## TaN in #187, cleavage through a sheet of C on N sites in the (10-10) plane, WC-type structure, 2.95 C per nm² or 1 per 4 primitive surface cells, neutral cell, cleaved between planes 1.70 Å apart, N-terminated on one side and Ta-terminated on the other
r²SCAN results
remark: not checked against measurements; r2SCAN probably overstates the clean faces' magnetism; the clean faces are a reconstruction, which may need heat to form
segregation energy per C atom from the bulk to the relaxed fracture surface (negative for an embrittler): 0.17 eV
relative change in relaxed W_sep vs. the pure crystal: 2.0 %
Griffith work of fracture after relaxation (both fracture surfaces together): 4.25 J/m2